compound  space group  case  theory  result
Mo₆Ta₂Ti (101̄0)  P3̄1m, #162  13.3 Å thin film  BEEF-vdW  electronic density of states near the Fermi level (within about 0.2 eV) 0.847 states/eV per atom
ZrMgSb  -  film, in (100) orientation,, ≈11-Å-thick layer, indices in the ordered crystal's lattice basis  DFT (LDA)  electronic density of states near the Fermi level (within about 0.2 eV) 0.508 states/eV per atom
Pd₂Co (001)  Immm, #71  8.1 Å thin film  DFT-r2SCAN  electronic density of states near the Fermi level (within about 0.2 eV) 0.671 states/eV per atom; spin polarization near E_F -64.09 %; maximum atom-resolved spin moment 2.288 Bohr magnetons
W₆Ta (100)  I4/mmm, #139  6.3 Å thin film  HSE03  electronic density of states near the Fermi level (within about 0.2 eV) 0.669 states/eV per atom